r2SCAN+rVV10 gives InGaZnO4 (amorphous, initially bare) after 2-for-1 substitution of Br for O at 6.0 O sites per square nanometer (1.16 nm² supercell) (remark: a rebuilt layer, which a real surface needn't reach; from a provisional projection; one patch of a glass that a learned potential made) a mean Br-Ga ICOHP for added Br bonded to 1 Ga of -6.91 eV and an ICOBI-derived mean bond order of Br–Ga bonds formed by added Br having 1 Ga in the first coordination shell of 0.98.